crystal  symmetry  system  method  remark  surface energy σ [J m⁻²]
Sc4Ag2CuAl  R-3m  (11-20) surface plane, thickness t = 11.8 Å  DFT (r2SCAN)  -  1.3
Sc2Au3Ag  P4mm  (110) surface plane, thickness t = 5.0 Å  HSEsol  doubtful: it includes the strain energy of another functional's geometry  1.3